Simulation summary

[r2SCAN] AsSZr (space group Immm), (100) surface, 8.9-Å-thick slab: work function = 4.20 eV
[HSE06] Nb5Cu (space group P4/mmm), (110) surface, 9.3 Å film: work function = 4.53 eV
[PBEsol] oP10-B4Cr, (001) surface, 5.7-Å-thick slab: work function = 4.77 eV
[PBEsol] Ce2Ni2Sn (space group Immm), (001) surface, 3.9-Å-thick slab: work function = 2.35 eV
[r²SCAN+SOC] MoB-type BW, (100) surface, 6.2-Å-thick slab: work function = 4.57 eV
[BEEF-vdW] Ge2V (space group P6222), (11-20) surface, 8.7-Å-thick slab: work function = 4.45 eV
[HSE06] CNbTi (space group R3m), (11-20) surface, 4.6-Å-thick slab: work function = 3.18 eV
[r2SCAN] Ti5MnPt6 (space group Immm), (001) surface, 11.8 Å film (remark: doubtful): work function = 4.38 eV
[LDA] MoNbSe4 (space group C2/m), atomically thin sheet, 3L: work function = 5.81 eV
[HISS] ordered MnAs0.5Sb0.5 (space group P-6m2), (11-20) surface, 5.6-Å-thick slab: work function = 4.50 eV
[HSE12s] CoGeSc (space group P-62m), (10-10) surface, 11.0-Å-thick slab: work function = 3.46 eV
[PBEsol] La4Y4Sc (space group I4/mmm), (001) surface, 10.1 Å film: work function = 2.87 eV
[PBEsol] Mo2V3W3 (space group Immm), (100) surface, 4.6-Å-thick slab: work function = 4.23 eV
[r2SCAN] NbMo2Se4Te2, sheet (remark: doubtful: the cell's symmetry or starting geometry may have kept it from a lower structure): work function = 5.27 eV
[HSE06] BaMg2Sn2 (space group P4/nmm), (100) surface, 4.9-Å-thick slab: work function = 3.19 eV
[HSE06] Al2As3B3Sb2 (space group Imm2), (010) surface, 7.5-Å-thick slab (remark: doubtful: the cells may differ in a second way, such as a distortion that only some of them made, so their differences needn't come from the stated change): work function = 4.43 eV
[PBEsol] L12 CrPt3 (space group Pm-3m), (111) surface, 8.9-Å-thick slab: work function = 5.45 eV
[PBEsol] RuTa4W (space group P4/mmm), (110) surface, 4.5-Å-thick slab: work function = 4.53 eV
[HSE06] AgBaSi (space group P63/mmc), (11-20) surface, 4.4-Å-thick slab: work function = 2.86 eV
[PBEsol] NbFeNi2 (space group I4/mmm), (100) surface, 5.4 Å film: work function = 4.49 eV
[r2SCAN] FeCo5 (space group Cmmm), (010) surface, 10.5 Å film: work function = 4.40 eV
[PBEsol] HfO4V (space group P21/c), (001) surface, 9.7-Å-thick slab: work function = 5.19 eV
[r2SCAN] AlGa5Mn6 (space group Cmmm), (010) surface, 17.1-Å-thick slab: work function = 4.44 eV
[HSE06] K3S4W (space group I-43m), (001) surface, 19.0-Å-thick slab: work function = 3.09 eV